formula  system  theory  remark  result
interfacial H at coincident Mo(110)/w-AlN(0001̄) (N-terminated)  one solute atom per 0.84 nm², matched at 6:5 surface cells, rotated by 19.5°, AlN strained by 1.4% and -0.6%  r2SCAN  not checked against measurements; an idealized interface, with no sites tried inside the AlN; includes a transfer of charge that parted faces wouldn't have  free-surface segregation energy (interstitial, bulk Mo reference, solute on the AlN fracture face, negative = binding) -3.08 eV
B at the Σ3 (112)[1-10] symmetric tilt grain boundary in bcc Mo  one solute atom per 0.73 nm²  r2SCAN  not checked against measurements  free-surface segregation energy of an interstitial solute in bulk molybdenum (Mo), solute at its post-cleavage position without relocation (negative if favourable) -1.81 eV
B at the coincidence interface of Mo(001) with TiN(001)  one solute atom per 0.79 nm², matched at 8:9 surface cells, rotated by 45°, TiN strained by -0.7% and -0.7%  r2SCAN  not checked against measurements; an idealized interface, with no sites tried inside the TiN  free-surface segregation energy (interstitial, bulk Mo reference, solute on the TiN fracture face, negative = binding) -0.15 eV
C segregant at the Ta-terminated Mo(110)/WC-type TaN(0001) coincidence interface  one solute atom per 1.05 nm², matched at 15:14 surface cells, rotated by 0.4°, TaN strained by 1.4% and -0.7%  r2SCAN  not checked against measurements; an idealized interface, with no sites tried inside the TaN; the host has moments that may be an artifact  interstitial-solute segregation energy to the Mo fracture surface from bulk molybdenum (negative for favorable segregation) -1.60 eV